Calculations on AgVTe2 in R-3m with DFT-LDA (remark: not the ground state) yield a magnetization M of 0.52 μB per atom.
Calculations on Ba2O6SnTi in P4/mmm ((001) biaxial strain, ε = +0.8%) with r2SCAN meta-GGA yield a volume of 13.6 A^3/atom.